Task: estimate the rev-vdW-DF2 result for the reaction CH3CHCH2* → CH3CHCH* + H* on Hf/N-terminated HfN(100) (remark: this method missed its lab check; the program warned about an electronic state).
Answer: activation energy from the adsorbed reactant 0.94 eV and transition-state energy referenced to the vapor-phase reactant 0.01 eV

Task: estimate the r2SCAN+rVV10 result for the reaction Si-O + H2 → Si-H + H-O of one molecule with one Si-O bond in amorphous organosilica (SiCOH) with a quarter of its siloxane linkages replaced by Si-CH2-Si (represented by Si32C16O48H32) (attack at the Si of one SiO3C1 unit, 1.62 Å bond taken as typical, leaving O shared by 2 Si with a bridging angle of 138°) (remark: the glass is a bond-switching model).
Answer: ΔE_ZPE (free gas + empty glass → pre-reactive complex) 0.07 eV, transition-state ΔZPE with respect to the free molecule and the bare glass 0.14 eV and zero-point energy correction to the reaction energy (relative to the free gas and the empty glass) 0.28 eV

Q: What does DFT-r2SCAN give for interstitial H (charge 0; as H on metal; nearest metals Zn at 1.7 Å, Zn at 1.8 Å, Ga at 3.2 Å, Ga at 3.3 Å and Ga at 3.3 Å) in amorphous GaZnO_x (Ga/Zn = 1/1) (remark: not checked against measurements; a learned potential made the glass; the structure isn't a minimum in HSE06; this form is never the stable one in HSE06)?
A: The second-moment width √M2 of the full In, Ga and H ESR hyperfine envelope is 12.9 mT, the overall ESR hyperfine broadening from In, Ga and H nuclei (standard deviation σ, single dominant nucleus excluded) is 1.4 mT and the spin participation ratio (as a fraction of a cell of about 160 atoms) is 0.057.

Task: estimate the ωB97M(2)//PBE0-D3(BJ) result for the gas-phase reaction SeMe2 + H2O → SeMe(OH) + CH4 (remark: not checked against measurements; the barrier from the reactants' complex may be much higher).
Answer: enthalpy of activation at 298 K (one step, relative to separated reactants) 354.5 kJ/mol

Task: estimate the r2SCAN + T-matrix result for Cr_{B} in cubic boron arsenide (charge-neutral, N↑ − N↓ = 3) (remark: not checked against measurements; leaves out scattering by the defect's spin or reorientation; rough, as an atom is too loosely held to be harmonic).
Answer: phonon-scattering resonance frequency f_res 0.92 THz

Q: What does r2SCAN+rVV10//rev-vdW-DF2 give for SiH2I2* dissociation into SiHI2* and H* on the Si-terminated (112) surface of tetragonal MoSi2 with 12.1 preadsorbed O atoms per nm² (A = 1.24 nm²) (remark: the same calculation in rev-vdW-DF2 missed its lab check on clean surfaces' barriers; the layer has a lower arrangement that the search missed; the surface itself rearranges; may include a further rebuilding of the surface; it binds differently on the clean surface)?
A: The transition-state destabilisation relative to the clean surface, both energies referenced to the gas (positive = less stable) is 0.74 eV.

Q: What does DFT-r2SCAN give for an O atom (bonded to 1 In and 3 Zn; 2.71 Å from the defect) at an O vacancy holding one H (charge -1; as H on metal; the missing O was bonded to 1 In, 1 Ga and 2 Zn; nearest metals Zn at 2.0 Å, Ga at 2.0 Å, In at 2.1 Å, Zn at 2.3 Å and Zn at 3.4 Å) in a-InGaZnO (In:Ga:Zn = 1:1:2) (remark: not checked against measurements; a learned potential made the glass; it may ionize in a larger cell; metals trap two of the electrons, and in HSE06 such forms are almost never as stable as charge +1; without the cell's charged background, about 0.2 eV higher per unit of positive charge; with the core hole its sign may differ)?
A: The initial-state chemical shift of the O 1s binding energy from its mean in the defect-free film is -0.24 eV and the initial-state contribution to the O 1s binding energy shift, referenced to the same atom with no defect present is -0.06 eV.

Task: estimate the r2SCAN-D4//PBE0-D3(BJ) result for the gas-phase reaction VCl4 + HF → VFCl3 + HCl (remark: not checked against measurements).
Answer: ΔH_298K for the reaction -13.6 kJ/mol

Q: What does PBE0-D3(BJ)//ωB97X-D3(BJ) give for the reaction VO(NH2)2(g) + e⁻ → V(NH2)2⁻(g) + O(g) (remark: not checked against measurements; a ground state's spin is unsure)?
A: The thermodynamic energy threshold E_thr at 0 K is 6.03 eV.

Q: What does DFT-PBEsol give for randomly distributed substitutional Cu on Al sites in AlIr in #221 (11.8 defects per 100 lattice sites, i.e. 24% of the Al sublattice)?
A: The typical dNN(Cu–Cu) is 2.95 Å, the typical nearest-neighbor distance from Cu to Al is 2.93 Å, the typical nearest-neighbor distance from Cu to Ir is 2.56 Å, the typical dNN(Al–Al) is 2.97 Å, the typical nearest-neighbor distance from Al to Ir is 2.55 Å and the typical dNN(Ir–Ir) is 2.96 Å.

Q: What does ωB97X-D3(BJ) give for gaseous SbCl2(OMe) (name: dichloro(methoxo)antimony)?
A: The r(Sb-Cl) (center to ligand) is 2.336 Å, the Sb–O separation is 1.918 Å, the θ_Cl-Sb-Cl is 95 ° and the Cl-Sb-O bond angle is 98 °.

Task: estimate the r2SCAN+rVV10 result for the ligand transfer F* + Al(CH3)3 → CH3* + AlF(CH3)2, which hands CH3 to a top La atom (originally bonded to 9 F) on LaF3(0001) surface (cell area 1.33 nm²) (remark: not checked against measurements).
Answer: E_ads of the reactant prior to reaction (more negative = stronger binding) -1.56 eV and final-state energy before desorption, relative to the separated reactants -0.35 eV

Task: estimate the PBEsol on rescaled r2SCAN geometries result for P trapped at a vacancy in Ru in P63/mmc (P next to 12 Ru, including the vacancy's formation, P taken from P2 gas) (remark: not checked against measurements).
Answer: solution energy without ZPE correction -1.00 eV and solution energy E_sol with r²SCAN ZPE -1.00 eV

Q: What does ωB97M-V//ωB97X-D3(BJ) give for gaseous Ru(C6H6)2 (name: bis(benzene)ruthenium) (remark: the ion is at best metastable)?
A: The contribution of carbon 2p atomic orbitals to the molecular orbital holding the excess electron in the rearranged anion is 68 %, the contribution of ruthenium 4d atomic orbitals to the molecular orbital holding the excess electron in the rearranged anion is 29 % and the r.m.s. radius of the captured electron's orbital in the anion after structural rearrangement is 2.3 Å.

Task: estimate the ωB97M-V//PBE0-D3(BJ) result for the gas-phase reaction [GaCl2(OiPr)]2 → 2 GaCl2(OiPr) (remark: not checked against measurements).
Answer: ΔH_298K of dissociation 241.0 kJ/mol, reaction Gibbs free energy at 298 K and 1 bar 173 kJ/mol, reaction Gibbs free energy at 500 K and 1 bar 125 kJ/mol and reaction Gibbs free energy at 700 K and 1 bar 78 kJ/mol

Task: estimate the r2SCAN+rVV10 result for an unsupported 8-cation-layer (011) slab cleaved from ferroelectric o-HfO2 (Pca21) (c as the polar axis, uptake of 1 HCl per surface in a 37 Å² cell) (remark: not checked against measurements; it may have no barrier to the lower form; only metastable).
Answer: mean metal–OH distance for OH bonded to 2 metal atoms at the negative polar face 2.17 Å and average Bader charge qB of OH bridging 2 cations on the negatively polarised face -0.69 e

Q: What does r2SCAN on r2SCAN+rVV10 geometries give for N in place of O at the 180° domain wall on (010) in polar orthorhombic (Pca21) Hf0.5Zr0.5O2 (with the tetragonal pattern reversed and the polar layers in register, which is locally Pbca, cations ordered in planes that alternate along c, charge -1, defect at (0.25, 0.75, 0.25) of the non-polar parent's cell, 3-fold O site, one defect per 53 Å² of wall) (remark: not checked against measurements; uncorrected for its images' field, which can attract the wall)?
A: The domain-wall binding energy of the defect (positive = bound) is 0.050 eV and the unsigned energy difference of the defect between the two domains is 0.000 eV.

Task: estimate the PBEsol ΔSCF on r2SCAN+rVV10 geometries result for a C atom (bonded to H and 2 C; one of 3 alike) of intact adsorbed benzene on clean Co(0001) (at a coverage of 1.19/nm²) (remark: its lab check passed, but had no case like this).
Answer: C 1s binding energy (referenced to the Fermi level, calibrated to one measured line) 284.71 eV

Q: What does HSE06 on r2SCAN geometries give for a Zn atom (bonded to 4 O; 3.90 Å from the defect) at an O vacancy holding one H (charge -1; as H on metal; the missing O was bonded to 1 Ga and 2 Zn; nearest metals Zn at 1.8 Å, Zn at 2.5 Å, Ga at 2.7 Å, Zn at 3.4 Å and Ga at 3.8 Å) in a-InGaZnO4 (low density, 5.53 g/cc) (remark: such values missed their lab check; a learned potential made the glass; metals trap two of the electrons, and in HSE06 such forms are almost never as stable as charge +1)?
A: The zinc-67 quadrupolar coupling C_Q is -19.2 MHz.

Task: estimate the r2SCAN-D4/SMD//B3LYP-D4 result for the aqueous reaction H2O + In(OH)2(OIn(OH)2(H2O))(H2O) → In(OH)3(H2O) + In(OH)3(H2O) (undissociated solutes at 1 mol L⁻¹ in pure water, no explicit solvent molecules) (remark: checked against only a few measurements).
Answer: reaction Gibbs energy ΔrG at 25 °C 37.1 kJ/mol

Q: What does DFT-HSE06 give for Cd_{Si} in β-silicon nitride (spin-polarized, total moment 2 μB at charge state 0 and 1 μB at charge state -1) (remark: the spin is unsure)?
A: The (0/-) level relative to the valence band maximum is 0.70 eV and the (0/-) level's depth below the conduction band minimum is 5.07 eV.

Q: What does rev-vdW-DF2//r2SCAN+rVV10 give for the reaction H* + H* → H2(g) (recombinative desorption) with one atom from each of two neighbouring top atoms that aren't dimerised (SiH-H and SiH-H) on H-covered Si(001)-2×1, strained by −1.5% in its plane (2.29 nm² cell) (remark: not checked against measurements)?
A: The reaction energy including product desorption is 0.13 eV, the reaction energy ΔE before by-product desorption, products adsorbed is 0.09 eV and the desorption energy of the volatile product is 0.04 eV.

Q: What does DFT-HSE06 give for C_{O} in sapphire (alumina) (charge -1, spin 1/2, about C2 symmetry, nucleus: Al with 6 O at 1.86 to 1.96 Å, 4.67 Å from the atom with the most spin, mean of 2 alike) (remark: the isotropic part lacks core polarization)?
A: The ²⁷Al isotropic hyperfine coupling constant is 8.99 MHz and the b(²⁷Al) = (A∥ − A_iso)/2 is 0.96 MHz.

Task: estimate the collision-limit rate theory on r2SCAN-D4//ωB97X-D3(BJ) result for the exchange reaction Al(CH3)2Cl(g) + AlH3(g) → AlH(CH3)Cl(g) + AlH2(CH3)(g) (remark: not checked against measurements; no saddle was found, and the real rate may be far lower; the pair may be trapped as a complex).
Answer: log10 of an upper bound on the high-pressure-limit rate coefficient in cm³ molecule⁻¹ s⁻¹ at 100 °C -9.4, log10 of an upper bound on the high-pressure-limit rate coefficient in cm³ molecule⁻¹ s⁻¹ at 200 °C -9.4, log10 of an upper bound on the high-pressure-limit rate coefficient in cm³ molecule⁻¹ s⁻¹ at 300 °C -9.3 and log10 of an upper bound on the high-pressure-limit rate coefficient in cm³ molecule⁻¹ s⁻¹ at 400 °C -9.3

Q: What does RPBE on rescaled rev-vdW-DF2 geometries give for inward diffusion of B at the Al/Ni-terminated NiAl(110) surface (1.4 B atoms/nm², from its most stable site on the surface to that up to 2.15 Å deep) (remark: not checked against measurements)?
A: The overall energy barrier without zero-point correction is 0.82 eV.

Task: estimate the r2SCAN-D4//ωB97X-D3(BJ) result for the gas-phase insertion reaction of SiCl2 with RhCl(CO)2 giving Rh(SiCl3)(CO)2 (remark: the same calculation in ωB97M-V missed its lab check on transition metals' reaction enthalpies).
Answer: 298 K reaction enthalpy -229.8 kJ/mol

Q: What does r2SCAN+rVV10 give for a short-circuited TiN(111)/Hf0.5Zr0.5O2(001)/TiN(111) capacitor with a polar Pca2_1 film and Ti-terminated electrodes (8 cation planes thick, ordered alloy, rock-salt TiN strained to fit the film, abrupt single-domain model, polarization counted from cubic fluorite, polarized from bottom to top, with one O vacancy between cation planes 7 and 8 from the bottom, on a site that is fourfold in the bulk, one per 79 Å², neutral cell, planes counted from the interface that the polarization points away from) (remark: not checked against measurements; the film became distorted at an interface)?
A: The out-of-plane polar cation–anion displacement in cation layer 2 is 0.26 Å, the out-of-plane polar cation–anion displacement in cation layer 3 is 0.27 Å, the out-of-plane polar cation–anion displacement in cation layer 4 is 0.27 Å, the out-of-plane polar cation–anion displacement in cation layer 5 is 0.27 Å, the out-of-plane polar cation–anion displacement in cation layer 6 is 0.27 Å and the out-of-plane polar cation–anion displacement in cation layer 7 is 0.18 Å.

Task: estimate the DFT-HSE06 result for B4Mg2Ru5 in #55 (at the r2SCAN equilibrium geometry, lattice constants ordered c < a < b).
Answer: G/A (ballistic) across (001) 0.379 ×10¹⁵ S/m², G/A (ballistic) across (100) 0.238 ×10¹⁵ S/m², G/A (ballistic) across (010) 0.347 ×10¹⁵ S/m², G/A (ballistic) across (110) 0.304 ×10¹⁵ S/m², G/A (ballistic) across (101) 0.370 ×10¹⁵ S/m² and G/A (ballistic) across (011) 0.380 ×10¹⁵ S/m²

Task: estimate the r2SCAN+rVV10 result for the reaction As2(g) → As2* (adsorption of a growth species) on H-terminated InP(001)-(2×2) (1 H/dimer, cell area 1.39 nm²) (remark: not checked against measurements).
Answer: adsorption energy (negative values indicate binding) -0.95 eV

Task: estimate the RPBE//rev-vdW-DF2 result for the reaction Al(CH3)ClI* → AlClI* + CH3* on Al-terminated Al3Ta(110) (remark: this method puts whole depositions too far uphill).
Answer: reaction energy at infinite separation of the adsorbed species 0.45 eV

Task: estimate the r2SCAN+rVV10 result for a top Ni atom (originally bonded to 5 Cl) carrying 1 en (en = ethylenediamine) on NiCl2(10-14) surface (cell area 1.44 nm²).
Answer: Bader net atomic charge (NAC) of Ni 1.13 e, total Bader charge of the ligands 0.26 e, displacement of the Ni atom away from the surface 0.19 Å, shortest Ni–surface bond length 2.33 Å and remaining surface coordination of the Ni atom, ligands excluded 5

Task: estimate the r2SCAN + a Boltzmann size-effect model result for CrB-type vanadium monoboride in #63 ((011)-oriented single crystal, current direction [100], completely diffuse boundary scattering at the surfaces) (remark: not checked against measurements; its bulk resistivity comes from a calculation that missed its lab check).
Answer: resistivity of a 5 nm wide square wire at 295 K 55.3 uOhm cm, resistivity of a 10 nm wide square wire at 295 K 34.3 uOhm cm and resistivity of a 20 nm wide square wire at 295 K 23.5 uOhm cm